Calculated properties

Task: estimate the rev-vdW-DF2 result for the reaction MoHCp(CO)3(g) → Mo(s) + 1/2 C2H4(g) + 2 C2H2(g) + 3 CO(g) (remark: this method missed its lab check, putting depositions too far uphill).
Answer: electronic reaction energy 7.06 eV, reaction free energy with each gas at 1 bar (200 °C) 3.43 eV, reaction free energy with each gas at 1 bar (300 °C) 2.74 eV and reaction free energy with each gas at 1 bar (400 °C) 2.05 eV

Task: estimate the RPBE//rev-vdW-DF2 result for the reaction Ru(C6H6)(tmm)(g) + 11 O3(g) → Ru(s) + C6H6(g) + 4 CO2(g) + 11 O2(g) + 3 H2O(g) (tmm: trimethylenemethane) (remark: this method missed its lab check, putting depositions too far uphill).
Answer: electronic reaction energy -40.57 eV, reaction free energy with each gas at 1 bar (200 °C) -45.20 eV, reaction free energy with each gas at 1 bar (300 °C) -46.21 eV and reaction free energy with each gas at 1 bar (400 °C) -47.20 eV